First-principles data

We ran HSE on tetragonal intermetallic Y2PtAl (P4/mmm, tetragonal) and found that its density of states N(E) averaged over approximately E_F ± 0.4 eV is 0.359 states/eV per atom.
When LaZn3Si (I4mm) is calculated with optPBE-vdW, the density of states N(E) averaged over approximately E_F ± 0.4 eV is 0.309 states/eV per atom.
We ran r2SCAN+rVV10 on orthorhombic iron cobalt silicide Fe14CoSi (Cmmm, orthorhombic) and found that its density of states N(E) averaged over approximately E_F ± 0.4 eV is 0.548 states/eV per atom, its degree of spin polarisation around E_F is -37.35 % and its maximum spin magnetic moment on a single atom is 2.767 μB.
When a sheet of Hf2TaSe6 is calculated with r²SCAN (remark: doubtful), the density of states N(E) averaged over approximately E_F ± 0.4 eV is 0.372 states/eV per atom.
When monoclinic gold antimonide Au3Sb2 (P21/c, monoclinic) is calculated with r²SCAN, the density of states N(E) averaged over approximately E_F ± 0.4 eV is 0.355 states/eV per atom.
We ran rev-vdW-DF2 on the Au_Ta defect in C40 tantalum disilicide (P6422, hexagonal) (Au doping level: 16.7%) and found that its density of states N(E) averaged over approximately E_F ± 0.4 eV is 0.302 states/eV per atom.
We ran HSE on the Ni_Co defect in PtCoO2 delafossite (1 in every 7 substituted) and found that its density of states N(E) averaged over approximately E_F ± 0.4 eV is 0.092 states/eV per atom, its degree of spin polarisation around E_F is 1.67 %, its M_tot per cell is 2.017 μB and its maximum spin magnetic moment on a single atom is 1.692 μB.
When the Bi_Sn defect in rhombohedral intermetallic Sc4RuRh2Sn (R-3m, rhombohedral) (1 in every 4 substituted) is calculated with r2SCAN+SOC, the density of states N(E) averaged over approximately E_F ± 0.4 eV is 0.460 states/eV per atom.
We ran HSE on monoclinic intermetallic YAg5Al7 (C2, monoclinic) and found that its density of states N(E) averaged over approximately E_F ± 0.4 eV is 0.217 states/eV per atom.
We ran GGA-PBEsol on the Au_Pd (q = 0) defect (site 1 of 3) in monoclinic intermetallic Pd5AuIn6 (P2/m, monoclinic) (24 atoms per supercell) (remark: doubtful) and found that its density of states N(E) averaged over approximately E_F ± 0.4 eV is 0.316 states/eV per atom.
We ran HSE on the Vac_Te (q = 0) defect in cubic lanthanum telluride La3Te4 (I-43d, cubic) (28 atoms per supercell) and found that its density of states N(E) averaged over approximately E_F ± 0.4 eV is 0.586 states/eV per atom.
When Ta substituting for In in Bi2Te3-type In2Te3 (R-3m) (1 in 14) is calculated with r2SCAN+rVV10+SOC, the density of states N(E) averaged over approximately E_F ± 0.4 eV is 0.242 states/eV per atom.
When the H_i (q = 0) defect in tetragonal uranium iridium carbide U2IrC2 (I4/mmm, tetragonal) (25 atoms per supercell) is calculated with r²SCAN, the density of states N(E) averaged over approximately E_F ± 0.4 eV is 0.891 states/eV per atom, the degree of spin polarisation around E_F is 66.87 %, the M_tot per cell is 13.02 μB and the maximum spin magnetic moment on a single atom is 1.199 μB.
We ran optB88-vdW on Rh2CuSi (Fm-3m) and found that its density of states N(E) averaged over approximately E_F ± 0.4 eV is 0.457 states/eV per atom.
When PtNi3Si2 (P4mm) is calculated with MS2, the density of states N(E) averaged over approximately E_F ± 0.4 eV is 0.244 states/eV per atom.
When Mg substituting for Co in MnCoGe (P63/mmc) (1 in 12) is calculated with r²SCAN, the density of states N(E) averaged over approximately E_F ± 0.4 eV is 0.463 states/eV per atom, the degree of spin polarisation around E_F is -15.70 % and the maximum spin magnetic moment on a single atom is 3.682 μB.
We ran DFT-LDA on Mo substituting for W (site 2 of 2) in W2Ru3Co3 (P-6m2) (1 in 6) and found that its density of states N(E) averaged over approximately E_F ± 0.4 eV is 0.972 states/eV per atom.
When the Vac_Sr (q = 0) defect in tetragonal intermetallic Sr2CaAu2 (P4/mbm, tetragonal) (40 atoms per supercell) is calculated with GGA-PBEsol, the density of states N(E) averaged over approximately E_F ± 0.4 eV is 0.581 states/eV per atom.
We ran r²SCAN on the Tl_In defect (11-fold site) in trigonal intermetallic Pd2In3 (P-3m1, trigonal) (1 in every 27 substituted) and found that its density of states N(E) averaged over approximately E_F ± 0.4 eV is 0.257 states/eV per atom.
When orthorhombic lanthanum cobalt platinum germanide La2CoPt3Ge4 (C222, orthorhombic) is calculated with HSE, the density of states N(E) averaged over approximately E_F ± 0.4 eV is 0.386 states/eV per atom, the degree of spin polarisation around E_F is -6.41 % and the maximum spin magnetic moment on a single atom is 1.915 μB.
When the Ge_In defect in trigonal intermetallic LaInAl (P31m, trigonal) (1 in every 9 substituted) is calculated with GGA-PBEsol, the density of states N(E) averaged over approximately E_F ± 0.4 eV is 0.625 states/eV per atom.
We ran HSE on MgSc14Hf (P4/mmm) and found that its density of states N(E) averaged over approximately E_F ± 0.4 eV is 1.204 states/eV per atom.
We ran HSE on Cu3Au-type PdCu3 and found that its density of states N(E) averaged over approximately E_F ± 0.4 eV is 0.245 states/eV per atom.
We ran HSE on the In_Ge defect in Ti4C3Ge MAX phase (In doping level: 25%) and found that its density of states N(E) averaged over approximately E_F ± 0.4 eV is 0.223 states/eV per atom.
We ran GGA-PBEsol on a neutral H interstitial in ScPt12Sn3 (P4/mmm) (32-atom cell) and found that its density of states N(E) averaged over approximately E_F ± 0.4 eV is 0.360 states/eV per atom.
We ran r²SCAN on the Vac_Te (q = 0) defect (next to 1 Ag and 3 Ni) in tetragonal silver nickel telluride AgNi5Te8 (I-4m2, tetragonal) (28 atoms per supercell) and found that its density of states N(E) averaged over approximately E_F ± 0.4 eV is 0.578 states/eV per atom.
When B2 RhIn is calculated with WC, the density of states N(E) averaged over approximately E_F ± 0.4 eV is 0.514 states/eV per atom.
We ran HSE on the Sn_Ge defect in hexagonal titanium nickel germanide TiNi3Ge2 (P63/mmc, hexagonal) (1 in every 12 substituted) and found that its density of states N(E) averaged over approximately E_F ± 0.4 eV is 0.486 states/eV per atom.
When orthorhombic intermetallic Mn5FeCo6 (Cmmm, orthorhombic) is calculated with HISS, the density of states N(E) averaged over approximately E_F ± 0.4 eV is 0.448 states/eV per atom, the degree of spin polarisation around E_F is -59.53 % and the maximum spin magnetic moment on a single atom is 3.758 μB.
We ran SCAN+rVV10 on Ta substituting for Ti in TiRh3In2 (P4/mmm) (1 in 4) and found that its density of states N(E) averaged over approximately E_F ± 0.4 eV is 0.523 states/eV per atom.
When the Vac_Si (q = 0) defect in trigonal scandium palladium silicide Sc6PdSi2 (P31m, trigonal) (27 atoms per supercell) is calculated with DFT-LDA, the density of states N(E) averaged over approximately E_F ± 0.4 eV is 1.360 states/eV per atom.
We ran TM on Si substituting for Al in purple plague (AuAl2) (Fm-3m) (1 in 16) and found that its density of states N(E) averaged over approximately E_F ± 0.4 eV is 0.276 states/eV per atom.